Simulation summary

Within r2SCAN+rVV10, an isolated TiO2(101) slab of 4 cation layers cleaved from bulk anatase (I41/amd) (2×1 surface unit cell, area 39 Å², NH3 adsorbed on both sides, 1 on each) (remark: not checked against measurements; these methods wrongly put other TiO2 phases below rutile) is found to have a relative energy (bulk P42/mnm rutile plus free NH3 at 0 K taken as zero) of 100.4 meV per cation and a parent-crystal energy referenced to the bulk P42/mnm rutile phase of -4.3 meV per cation.